Simulation summary

r2SCAN predicts that Sn solute at the Σ7(21-30)[0001] STGB in hcp Ru (area per solute atom of 0.61 nm²) (remark: not checked against measurements; the host has moments that may be an artifact) has a free-surface segregation energy, ΔE_seg^FS, relative to substitutional solute in bulk Ru, for the lowest-energy site on either fracture surface (negative = segregation favored) of -2.92 eV.